Calculated properties

Q: What does r2SCAN on r2SCAN+rVV10 geometries give for a C atom (bonded to O and Mo; one of 5 alike) of intact adsorbed Mo(CO)6 on bare (001) surface of monoclinic HfO2 (surface coverage 0.95 nm⁻²) (remark: the surface is metastable, as it has a lower form; a bond of the surface opens)?
A: The ground-state QTAIM charge of C is 0.92 e, the Bader charge on core-ionised C, counting the hole's positive charge is 0.40 e, the ΔN_Bader of the adsorbate (core-hole state minus ground state, overestimates charge transfer) is 0.16 and the initial-state ΔBE(C 1s) range across like atoms (max − min) is 0.47 eV.